## LaCuGa2 in R-3m
HSE03 results
atomic volume: 21.2 Å^3/atom

## RhNi7 in Fm-3m
PBEsol results
atomic volume: 10.9 Å^3/atom

## WTi2C3 in Amm2
PET-OMat-S (machine-learned potential) results
atomic volume: 10.7 Å^3/atom

## InGaAlN3 in P3m1, -2% (11-20) biaxial strain
SCAN+rVV10 results
atomic volume: 12.0 Å^3/atom